orthorhombic NaNpCO5 in Pmn21, neutral O interstitial (O_i), supercell size: 32 atoms by GGA-PBEsol => maximum displacement of a host atom from its unrelaxed position 2.591 Å
monoclinic In2GaN3 in Cc, neutral Li at an interstitial site (Li_i), supercell size: 36 atoms by r²SCAN => maximum displacement of a host atom from its unrelaxed position 0.185 Å
Ti3WMo2B4 in Amm2, neutral B vacancy (site 1 of 3), 30-atom cell by r²SCAN => maximum displacement of a host atom from its unrelaxed position 0.071 Å
PbSe2 in Pnnm, neutral Pb interstitial, 24-atom cell by GGA-PBEsol => maximum displacement of a host atom from its unrelaxed position 1.573 Å
monoclinic GaAl6As6Sb in Cm, neutral H at an interstitial site (H_i), supercell size: 42 atoms by r²SCAN => maximum displacement of a host atom from its unrelaxed position 0.539 Å
Ba2CaMg3 in P4/mmm, neutral B interstitial, 24-atom cell by GGA-PBEsol => maximum displacement of a host atom from its unrelaxed position 0.473 Å
tetragonal ScPd5Te in P4/mmm, neutral C at an interstitial site (C_i), supercell size: 28 atoms by r²SCAN => maximum displacement of a host atom from its unrelaxed position 0.164 Å
rhombohedral PtAgBi2O6 in R3, neutral B at an interstitial site (B_i), supercell size: 30 atoms by GGA-PBEsol => maximum displacement of a host atom from its unrelaxed position 1.628 Å
orthorhombic Cu2MnZrS4 in Fmm2, neutral H at an interstitial site (H_i), supercell size: 32 atoms by GGA-PBEsol => maximum displacement of a host atom from its unrelaxed position 0.373 Å
ZrPdAs in P31m, neutral As interstitial, 27-atom cell by r²SCAN => maximum displacement of a host atom from its unrelaxed position 1.239 Å
Sc6Sn2O in P-3m1, neutral H interstitial, 27-atom cell by r²SCAN => maximum displacement of a host atom from its unrelaxed position 0.008 Å
tetragonal YMn2Ga2C in P4/mmm, neutral vacant Mn site (Va_Mn), supercell size: 24 atoms by r²SCAN => maximum displacement of a host atom from its unrelaxed position 0.186 Å